First-principles data

Ga2AlP3 [P3m1] by PBE+D3 -> ΔE_f -0.55 eV atom⁻¹
CaCu2Sb2 [P-3m1] by PBEsol -> ΔE_f -0.30 eV atom⁻¹
InAuPdSb [P3m1] by PW91 -> ΔE_f -0.33 eV atom⁻¹
NbRuPtIr [P4mm] by PBE (remark: doubtful: it includes the strain energy of another functional's geometry) -> ΔE_f -0.19 eV atom⁻¹